First-principles data

PET-MAD-S 1.6 (machine-learned potential) gives Cu4S3O (I-42m) (at 7.5 GPa) (remark: without LO-TO splitting) a maximum zone-center phonon frequency (no LO-TO splitting) of 450 cm-1.
LDA predicts that GaZnPdSr (R3m) (remark: doubtful: it includes the strain energy of another functional's geometry) has an E_f of -0.51 eV atom⁻¹.
vdW-DF3-opt1 gives rhombohedral Bi (R-3m) a mean density of states in a window of roughly ±0.2 eV centred on EF of 0.113 states/eV per atom.
r2SCAN predicts that LaTlSe2 (R-3m) has a B0 of 38 GPa.
r2SCAN+rVV10 gives NiRhIrTa (Pmmm) an E_f of -0.56 eV atom⁻¹.
r2SCAN+D3(BJ) predicts that SiSe2F5 (C2/m) has a volume per atom of 15.6 Å3/atom.
HSE06 gives ZnLiCsS2 (C2/c) a mh* (harmonic average over directions) of 0.707 m_0.
PBEsol+D3(BJ) predicts that ZnS (P3m1) (-1% biaxial strain in the (10-10) plane) has a calculated min. direct gap of 1.988 eV. As measured, unstrained ZnS (β, F-43m) has a band gap of 3.6 eV (0 K).
r2SCAN predicts that Sc6CoNi3Zn2 (I4mm) (+1.6% biaxial strain in the (001) plane) has a lowest optical-branch frequency at the BZ center (negative for an imaginary mode) of 75.92 cm-1.
PET-OMAD-S (machine-learned potential) predicts that ordered SnS0.5Te0.5 (R-3m) (using the Pb2STe cell parameters) (remark: without LO-TO splitting) has a maximum zone-center phonon frequency (no LO-TO splitting) of 191 cm-1.
SG4 predicts that chalcopyrite SnCdSb2 (+2.4% equibiaxial strain in (100)) has a strain energy of 5.636 meV per atom and an avg. in-plane stress (+ = tension) of 1.124 GPa.
r2SCAN predicts that Sr5BaO6 (C2/m) has an E_f of -2.93 eV atom⁻¹.
MACE-MPA-0 (machine-learned potential) gives W5TiSi4 (P4/mmm) a lowest optical-branch frequency at the BZ center (negative for an imaginary mode) of 45.49 cm-1.
PBEsol gives SnHfGe2O8 (I-4) a B0 of 210 GPa.
PBEsol gives In2Au5Ag (I4/mmm) a volume per atom of 17.9 Å3/atom.
r2SCAN gives Sc6Mg2BO (Fm-3m) (remark: doubtful) an electron-phonon coupling strength λ of 0.703 and a mean free path le of conduction electrons at room temperature of 1.914 nm.
SOGGA11 gives Ti6Nb2VZn3 (Cmmm) (+2.4% biaxial strain in the (001) plane) a calculated electronic band gap of 0.00 eV.
r2SCAN predicts that silver cadmium iodide (Ag2CdI4) (I-42m) has a volume per atom of 38.5 Å3/atom.
LDA predicts that RhPdTi2La (Fmm2) (remark: doubtful: it includes the strain energy of another functional's geometry) has an energy of mixing ΔE_mix (reference states: LaTi2Rh2 and LaTi2Pd2, both in space group I4/mmm) of -15.96 meV per atom.
PET-OMAD-S (machine-learned potential) predicts that Zr2SiN (R-3m) has an E_f of -1.27 eV atom⁻¹.
r2SCAN predicts that Mg3BeS4 (R-3m) has a D_calc of 2.679 g/cm³, an average nearest-neighbor distance of 2.512 Å, a lattice parameter along the a axis of 3.576 Å, a cell parameter along the c axis of 35.30 Å and an average of the 6 shortest interatomic distances from the Be site of 2.426 Å.
PET-MAD-S 1.6 (machine-learned potential) gives GaCuLaSc (F-43m) (remark: without LO-TO splitting) a maximum zone-center phonon frequency (no LO-TO splitting) of 148 cm-1.
vdW-DF2 gives HfSnSe4 (P2/m) a mean density of states in a window of roughly ±0.2 eV centred on EF of 0.359 states/eV per atom.
HSEsol predicts that ordered GaP0.8As0.2 (Imm2) has a calculated min. direct gap of 2.167 eV. As measured, GaP0.8As0.2 (alloy, F-43m) has a smallest direct gap of 2.44 eV (polycrystal, 1e+17 carriers per cm³, 300 K, electroreflectance).